Computed values

Task: estimate the DFT-PBE result for HfTaNbN3 (Cm, monoclinic).
Answer: shortest distance from Hf to its first shell of neighbours 2.231 Å and longest distance from Hf to its first shell of neighbours 2.265 Å

Q: What does DFT (LDA) give for HfNbV2O8 (P2/m, monoclinic)?
A: The shortest distance from Hf to its first shell of neighbours is 2.027 Å and the longest distance from Hf to its first shell of neighbours is 2.072 Å.